First-principles data

According to DFT-PBE, W₆RhSn (Pm3̄) has a heat of formation of 0.20 eV atom⁻¹.

According to r2SCAN+U, Mn2OF2 (Cc) has an energy change from FM to the most stable non-FM ordering of -62 meV per magnetic atom.

According to HSEsol, LiBe₂InTe₄ (I4̄) has a volume per atom of 26.2 Å³ per atom.

At the DFT-PBE level, TaOsSb (F-43m) shows a volume per atom of 20.1 Å³ per atom.

At the DFT (r2SCAN) level, HoCu₄In (F4̄3m) shows a calculated density of 9.72 g/cm^3 and a DOS at EF of 0.05 per eV per atom.

According to hybrid DFT (HSE06), Ba₂CdWO₆ (I4/m) has a volume per atom of 14.6 Å³ per atom.

According to DFT-PBE, K₄ZnCrSe₄ (Cmme) has a largest atom-resolved magnetic moment of 3.28 μ_B, a Js of 0.00 T and an energy change from FM to the most stable non-FM ordering of -119 meV per magnetic atom.

According to DFT (r2SCAN), PbGeO₄ (I4₁/a) has a heat of formation of -1.33 eV atom⁻¹.

At the DFT (r2SCAN) level, LiCo₂AsP (P4/mmm) (remark: the magnetic order is undecided) shows a net spin moment of 0.05 μ_B/atom.

At the DFT-PBE level, Ba2Cr4SiAs3 (P4mm) shows a calculated density of 5.66 g/cm^3, a decomposition energy (negative if stable) of 216 meV/atom, a cohesive energy of 3.77 eV atom⁻¹ and a DOS at EF of 0.64 per eV per atom.

According to DFT-PBE, CaAlGe (P-6m2) has a calculated density of 3.34 g/cm^3, a decomposition energy (negative if stable) of 44 meV/atom, a cohesive energy of 3.47 eV atom⁻¹ and a DOS at EF of 0.36 per eV per atom.

At the DFT (r2SCAN) level, HfSeS (R3̄m) shows a net spin moment of 0.00 μ_B/atom.